HISS gives regular Ge-Ge bond near the GeO2/Ge(001) interface (located in Ge, interface 1 at a distance of 1.1 Å) (remark: one site in one model; shallow levels aren't counted) a stable charge state throughout the Ge band gap of 0.00 e.